Task: estimate the LC-ωPBE-D3(BJ)/SMD//B3LYP-D4 result for the aqueous-phase reaction of Zn(OH)(OIn(OH)2(H2O))(H2O)2 with HCl to give InCl(OH)2(H2O) and Zn(OH)2(H2O)2 (1 M undissociated species in pure water, implicit solvent only) (remark: checked against only a few measurements).
Answer: ΔG at 25 °C -26.0 kJ mol⁻¹

Q: What does DLPNO-CCSD(T)/CBS//B3LYP-D4 plus ωB97M-V/SMD solvation give for the aq. reaction producing CH3COOH + Si(OGeH3)(OSiH3)3 from CH3C(O)OOH + Si(GeH3)(OSiH3)3 (1 M undissociated species in pure water, implicit solvent only) (remark: checked against only a few measurements)?
A: The ΔG at 25 °C is -481.5 kJ mol⁻¹.

Q: What does ωB97M-V/C-PCM//B3LYP-D4 give for the aq. reaction producing CH3COOH + Si(GeH3)2(OGeH3)(OSiH3) from CH3C(O)OOH + Si(GeH3)3(OSiH3) (1 M undissociated species in pure water, implicit solvent only) (remark: checked against only a few measurements)?
A: The ΔG at 25 °C is -445.2 kJ mol⁻¹.

Task: estimate the PBE0-D3(BJ)/SMD//B3LYP-D4 result for the aq. reaction producing H2O + B(OH)2(OOH) from B(OH)3 + H2O2 (1 M undissociated species in pure water, implicit solvent only) (remark: checked against only a few measurements).
Answer: ΔG at 25 °C 17.2 kJ mol⁻¹

Task: estimate the LC-ωPBE-D3(BJ)/SMD//B3LYP-D4 result for the aqueous reaction HCl + Al(OH)2(SbH2)(H2O) → AlCl(OH)2(H2O) + SbH3 (undissociated molecules at 1 mol/L in pure water, no explicit solvent) (remark: checked against only a few measurements).
Answer: ΔG at 25 °C -117.5 kJ mol⁻¹

Q: What does DLPNO-CCSD(T)/CBS//B3LYP-D4 plus ωB97M-V/SMD solvation give for the aq. reaction producing SiF(OH)2(CH2CH3) + SiH3(OH) from Si(OH)2(OSiH3)(CH2CH3) + HF (1 M undissociated species in pure water, implicit solvent only) (remark: checked against only a few measurements; the continuum hydrates HF too weakly)?
A: The ΔG at 25 °C is -29.9 kJ mol⁻¹.

Q: What does r2SCAN-D4/SMD//B3LYP-D4 give for the aq. reaction producing CH3COOH + GeF2(GeH3)(OGeH3) from CH3C(O)OOH + GeF2(GeH3)2 (1 M undissociated species in pure water, implicit solvent only) (remark: checked against only a few measurements)?
A: The ΔG at 25 °C is -363.2 kJ mol⁻¹.

Task: estimate the r2SCAN-D4/SMD//B3LYP-D4 result for the aq. reaction producing SiF4 + SiF3(OH) from HF + SiF3(OSiF3) (1 M undissociated species in pure water, implicit solvent only) (remark: checked against only a few measurements; the continuum hydrates HF too weakly).
Answer: ΔG at 25 °C -29.6 kJ mol⁻¹

Task: estimate the PBE0-D3(BJ)/SMD//B3LYP-D4 result for the aq. reaction producing CH4 + Si(OH)3(OSiH3) from Si(OH)2(CH3)(OSiH3) + H2O (1 M undissociated species in pure water, implicit solvent only) (remark: checked against only a few measurements).
Answer: ΔG at 25 °C -93.6 kJ mol⁻¹

Q: What does PBE0-D3(BJ)/SMD//B3LYP-D4 give for the aq. reaction producing Si(OH)4 + AsH3 from H2O + Si(OH)3(AsH2) (1 M undissociated species in pure water, implicit solvent only) (remark: checked against only a few measurements)?
A: The ΔG at 25 °C is -78.5 kJ mol⁻¹.

Task: estimate the r2SCAN-D4/SMD//B3LYP-D4 result for the reaction H3PO4 + Si(OH)(NHSiH3)3 → SiH3(NH2) + Si(OH)(NHSiH3)2(OP(O)(OH)2) in water (1 M undissociated species in pure water, implicit solvent only) (remark: checked against only a few measurements).
Answer: ΔG at 25 °C -40.9 kJ mol⁻¹

Task: estimate the DLPNO-CCSD(T)/CBS//B3LYP-D4 plus ωB97M-V/SMD solvation result for the aq. reaction producing SiF(OH)3 + H2 from H2O + SiHF(OH)2 (1 M undissociated species in pure water, implicit solvent only) (remark: checked against only a few measurements).
Answer: ΔG at 25 °C -86.5 kJ mol⁻¹